DFT results

m-HfO2(-111), clean surface, reaction Hf(CH3COO)2* + CH3COOH(g) → Hf(CH3COO)3* + H* (on O) at a top Hf atom (originally bonded to 6 O), surface unit cell of 1.31 nm² by RPBE//r2SCAN+rVV10 (remark: not checked against measurements; a state may be metastable) → reaction energy of the ligand's uptake -0.47 eV
β-Si3N4 (space group P63/m), B_Si–C_Si center, charge +1, spin 1, about Cs symmetry, nucleus: C with 3 N at 1.37 to 1.39 Å, part of the defect, 2.85 Å from the atom with the most spin by DD-PBE0 on HSE06 geometries → isotropic ¹³C hyperfine coupling a 0.54 MHz, axial ¹³C hyperfine coupling b (A∥ = a + 2b) 0.65 MHz, net spin on the atom (in its Voronoi cell) 0.003 electrons
first transition state in the aqueous oxidation of the Si-Si bond of SiH2-Si on an edge of a ten-atom cage cut from silicon and capped with H, as on a (100) face (a cluster model of silicon) by H2O2, 3 further explicit waters, etchant at 1 mol/L, multistep oxidation; at this point: Si-O forms and 2 H transfers by ωB97M-V/SMD//B3LYP-D4 → Si-Si Wiberg bond order (bond to the leaving group) 0.94, intrinsic atomic orbital charge on the central Si 0.20 e, intrinsic atomic orbital charge on the leaving Si 0.29 e
HfSiO4 (space group I41/amd), B on Si's site, charge 0, spin 1/2, about Cs symmetry, nucleus: Hf with 8 O at 2.12 to 2.31 Å, 4.42 Å from the atom with the most spin by PBEsol on HSE06 geometries (remark: the isotropic part lacks core polarization) → isotropic ¹⁷⁷Hf hyperfine coupling a -2.76 MHz, axial ¹⁷⁷Hf hyperfine coupling b (A∥ = a + 2b) -0.11 MHz
interstitial C at the (8 -9 1 5)/(4 -3 -1 -15) asymmetric grain boundary (86°) of hcp Ru, 84 sites prescreened with a machine-learned potential, this one at rank 2 from the most stable, 0.97 solute atoms per square nanometre by LAK + Landauer transport (remark: the same calculation in r2SCAN missed its lab check on pure metals' clean boundaries) → specific resistance added to the clean boundary's -0.002 fΩ m², specific resistance 0.820 fΩ m², mean electron reflection probability (incident from the (8 -9 1 5) grain) 54.4 %, mean electron reflection probability (incident from the (4 -3 -1 -15) grain) 60.4 %, Landauer conductance per area 0.7004 ×10¹⁵ S/m²
α-cristobalite SiO2(101) surface with a single-silanol density of 4.9 nm⁻², reaction O-SiH2(NEt2)* → O-SiH3* + EtN=CHMe (β-hydride elimination; following O-H* + SiH2(NEt2)2 → O-SiH2(NEt2)* + HNEt2; the grafted Si is bonded to one O of the surface), surface cell area 1.63 nm² by transition-state theory on r2SCAN+rVV10 (remark: not checked against measurements; a lower path may exist) → log10 of the rate constant of crossing the barrier in s⁻¹ (100 °C) -22.7, log10 of the rate constant of crossing the barrier in s⁻¹ (200 °C) -15.2, log10 of the rate constant of crossing the barrier in s⁻¹ (300 °C) -10.4, log10 of the rate constant of crossing the barrier in s⁻¹ (400 °C) -6.9
W (space group Im-3m), bound vacancy–iodine pair, I coordinated by 14 W, vacancy formation energy included, I referenced to gas-phase I2 by RPBE on rescaled r2SCAN geometries (remark: not checked against measurements) → solution energy (without zero-point energy) 5.19 eV, solution energy (with zero-point energy from r2SCAN) 5.21 eV
a shorted capacitor of wurtzite Al0.67Sc0.33N (0001) between N-ended VN(111) electrodes, 8 cation planes thick, ordered alloy with zigzag chains of the rarer cation, rock-salt VN strained to fit the film, abrupt single-domain model, planes counted from the interface that the polarization points away from by r2SCAN+rVV10 (remark: not checked against measurements; an electrode reconstructed) → density of states at the Fermi level in cation plane 1 0.0062 per eV per cation, density of states at the Fermi level in cation plane 2 0.00099 per eV per cation, density of states at the Fermi level in cation plane 3 0.00010 per eV per cation, density of states at the Fermi level in cation plane 4 2.8e-05 per eV per cation, density of states at the Fermi level in cation plane 5 7.4e-05 per eV per cation, density of states at the Fermi level in cation plane 6 0.00019 per eV per cation
interstitial oxygen in amorphous indium zinc oxide (In:Zn = 5:1), site that forms a peroxide in charge state 0, with one O bonded to In at 2.11 and 2.27 Å and the other to Zn at 2.15 Å and In at 2.23 and 2.23 Å by DD-PBE0 (remark: a learned potential made the glass; not checked against measurements, and a related check on crystals missed; one site in one model) → transition level below conduction band (0/-2) 0.58 eV, transition level above valence band (0/-2) 1.96 eV
m-HfO2, Ni_i, charge state +2, free-carrier scattering neglected, directionally averaged by r2SCAN + T-matrix and Boltzmann transport (remark: this method missed its lab check on dopants that give free carriers; the defect's scattering is probably a little low; the host's anharmonic force constants fit less well than usual) → lattice thermal conductivity at 300 K (1e17 defects/cm³) 13.0 W/(m K), lattice thermal conductivity at 300 K (1e18 defects/cm³) 13.0 W/(m K), lattice thermal conductivity at 300 K (1e19 defects/cm³) 12.8 W/(m K), lattice thermal conductivity at 300 K (1e20 defects/cm³) 11.2 W/(m K), lattice thermal conductivity at 300 K (1e21 defects/cm³) 6.54 W/(m K)
hexagonal GaN, Nb_Ga, at the chemical-potential limit giving the lowest formation energy, Δμ(Nb) = -1.36 eV, Δμ(Ga) = -0.01 eV (elemental references) by r2SCAN with HSE06 band edges (remark: not checked against measurements) → formation energy with Fermi level at valence band top (charge +2) -2.26 eV, formation energy with Fermi level at valence band top (charge +1) 0.20 eV, formation energy with Fermi level at valence band top (charge 0) 3.29 eV, formation energy with Fermi level in mid gap 0.95 eV
aqueous C3H7NO2S, singlet, protonated at amine N and thiol S; ligand, in any protonation state: L-cysteinate by ωB97M-V/SMD//B3LYP-D4 with no outer waters → HOMO energy -9.491 eV, LUMO energy (may be a diffuse state) 0.813 eV, continuum solvation energy -167.0 kJ/mol, dipole moment 14.12 D
bare Ir(111), Cl atom (in Cl2Si; bonded to Si, and to Ir of the surface) of reacted Si2Cl6 (split into Cl2Si (on Ir), Cl3Si (on Ir) and Cl (on Ir)), coverage 0.98 per nm² by r2SCAN on r2SCAN+rVV10 geometries (remark: other products may be lower) → Bader charge of Cl (ground state) -0.63 e, Bader charge of Cl (with the core hole, counting its charge) -0.07 e, adsorbate's gain of Bader electrons with the core hole (which overstates the charge transfer) 0.82
Cu_Ta in a-TaN, mean value over the sites sampled by r2SCAN meta-GGA (remark: not checked against measurements; a learned potential made the glass) → substitution energy (against bulk Cu and bulk Ta) 2.21 eV
an O vacancy with added 2 F near the interface of amorphous HfO2 on amorphous In2O3, 6.5 Å into the amorphous In2O3 from interface 1 by HSE06 hybrid DFT (remark: one site in one model; shallow levels aren't counted) → stable charge with the Fermi level at the VBM of amorphous In2O3 1 e, stable charge with the Fermi level at the CBM of amorphous In2O3 0.00 e
the gas-phase dissociative ionization e⁻ + ReI4 → ReI3 + I⁺ + 2 e⁻ by B2GP-PLYP-D3(BJ)//ωB97X-D3(BJ) (remark: not checked against measurements; includes a large, rough spin-orbit shift) → thermochemical threshold energy at 0 K 12.81 eV
gaseous CuCp(N2)⁺, doublet, cation of: (cyclopentadienyl)(dinitrogen)copper by ωB97X-D3(BJ) (remark: a structure keeps a stray imaginary mode) → zero-point energy 2.400 eV
otherwise H-covered Si(110), band of the Si-C stretch of CH3 bonded to Si (mixed with the wag of SiH2 bonded to C and Si; one mode per cell) at the reacting site before the step SiH2CH3* → SiH* + CH4(g) (at two bonded surface atoms (Si-SiH2CH3 and Si-H)), 1.3 nm² cell by r2SCAN+rVV10 → mean length of the stretching bonds 1.875 Å, Cartesian force constant between the bond's two atoms (along the bond) 13.9 eV/Å², share of the named motion in the band 62 %
an isolated pair of neutral Ar and K atoms, lowest electronic state found, spin-unrestricted by scalar-relativistic r2SCAN → expectation value of S² (1.6 Å apart) 0.75, expectation value of S² (1.8 Å apart) 0.75, expectation value of S² (2 Å apart) 0.75, expectation value of S² (2.2 Å apart) 0.75, expectation value of S² (2.4 Å apart) 0.75, expectation value of S² (2.6 Å apart) 0.75
amorphous In-Ga-Zn-O (In:Ga:Zn = 2:1:1), Ga atom (bonded to 4 O; 3.05 Å from the defect) at interstitial H (charge +1; as a hydroxyl; nearest metals In at 2.6 Å, In at 2.8 Å, In at 2.8 Å, In at 3.0 Å and Ga at 3.1 Å) by r2SCAN meta-GGA (remark: not checked against measurements; a learned potential made the glass; without the cell's charged background, about 0.2 eV higher per unit of positive charge; with the core hole its sign may differ) → initial-state Ga 1s binding-energy shift (relative to its element's mean in the defect-free film) 0.05 eV, initial-state Ga 1s binding-energy shift (relative to the same atom without the defect) 0.02 eV
p-OSG (SiCOH) with 2 CH3 per 3 Si (cell composition Si27C18O45H54), reaction Si-CH3 + HCl → Si-Cl + CH4 of one molecule with one Si-CH3 bond, at one 1.84 Å bond picked for a low transition state, with the attacked Si bonded to O at 1.61, O at 1.63, O at 1.63 and C at 1.84 Å, and the leaving C to 3 H and 1 Si at angles of 111°, 111° and 112° to the bond, with the molecule beside it, before it reacts by r2SCAN+rVV10 (remark: the glass is a bond-switching model) → Bader charge of the attacked Si 3.16 e, Bader charge of the leaving C -0.74 e, Bader charge of the molecule's Cl -0.40 e, Bader charge of the transferred H 0.37 e
added Zn atom in a-W2N, relaxation started from the biggest holes in the network, averaged over sites by RPBE on r2SCAN geometries (remark: not checked against measurements; a learned potential made the glass) → solution energy (against bulk Zn) 0.60 eV
Si(001)–SiO2 interface model 4, Si atom (bonded to 4 O at 1.61 to 1.63 Å; 1.9 Å into the amorphous SiO2 from the interface) in a stack by HSE06 ΔSCF (remark: atoms' shifts narrowly missed their lab check; one small model of the interface; the frozen core made Si's shifts 12% too large in test molecules; includes this model's interface dipole) → core-level Si 2p binding-energy shift (relative to the mean line inside the Si) 3.62 eV
NbAs (space group I41md), free-standing 1.21 nm thick (100) film, 7 atomic layers, 300 K, current along [001] by PBEsol on rescaled r2SCAN geometries (remark: not checked against measurements; functionals differ widely on its moments) → ballistic conductance per width (Fermi level shifted by -0.2 eV) 2.65 G₀/nm, ballistic conductance per width (Fermi level shifted by -0.1 eV) 2.79 G₀/nm, ballistic conductance per width (Fermi level shifted by +0.1 eV) 1.49 G₀/nm, ballistic conductance per width (Fermi level shifted by +0.2 eV) 2.19 G₀/nm